* W_Al at the Σ5 (210)[001] STGB in L1₂ Al3Sc, A = 1.12 nm² per solute: PBEsol (remark: not checked against measurements) lowest segregation energy, referenced to a substitutional site in bulk Al3Sc (negative values favour segregation) -0.78 eV